DFT results

Within HSE03, TaNbSe (Imma) (remark: doubtful: it includes the strain energy of another functional's geometry) is found to have an energy relative to the P4mm order with 54% unlike pairs of 2.616 meV/atom.